Crystal & Space group & Method & E_f [eV per atom] \\
\hline
Ga3Au2 & P63/mmc & r2SCAN & -0.2 \\